First-principles data

At the r2SCAN level, manganese iron boride (MnFe3B4) in No. 7 (remark: doubtful: it includes the strain energy of another functional's geometry) shows a ΔH_mix relative to MnB (I41/amd) and FeB (I41/amd) of -18.34 meV/atom.